First-principles data

Q: What does PBEsol give for RuAu3 (No. 187)?
A: The formation energy per atom is 0.3 eV per atom.

Task: estimate the PBEsol result for Ru2Cu (No. 139).
Answer: intrinsic resistivity at 300 K 7 μΩ-cm

Q: What does BLYP give for Mg4HgSTe4 (No. 160) (remark: doubtful: it includes the strain energy of another functional's geometry)?
A: The formation energy per atom is -0.9 eV per atom.

Task: estimate the HSE06 result for LuNi4Sn (Cmmm).
Answer: N(E) within ~0.2 eV of EF 0.481 states/eV per atom, Voigt–Reuss–Hill shear modulus 64.36 GPa, Hill Young's modulus EH 168.0 GPa, ν_VRH 0.305, longitudinal sound velocity vl (polycrystalline) 4.814 km s⁻¹ and isotropic aggregate VS 2.551 km s⁻¹